Simulation summary

Task: estimate the HSE06-D3(BJ)//r²SCAN+rVV10 result for the reaction C2H5* + H* → C2H6(g) (recombinative desorption) at two top atoms that face each other across a trough (Al-C2H5 and N-H) on (10-10)-oriented AlN surface, otherwise free of adsorbates (periodic cell with a 1.23 nm² cross section) (remark: not checked against measurements; the initial surface has a lower form).
Answer: energy of reaction including desorption of the gaseous product 1.18 eV

Task: estimate the HSE06+D3(BJ)//r²SCAN+rVV10 result for an adsorbed 6-atom Co cluster on the clean hexagonal La2O3 (0001) facet (lowest-energy structure found, unreacted with the surface) (remark: the same calculation in r2SCAN+rVV10 missed its lab check).
Answer: average adatom–adatom binding energy per atom of the cluster, isolated-adatom reference (positive = attractive) 1.01 eV, energy released per atom on forming the adsorbed cluster from free gas-phase atoms (positive if exothermic) 2.38 eV and splitting energy into 4-atom + 2-atom adsorbed clusters 1.77 eV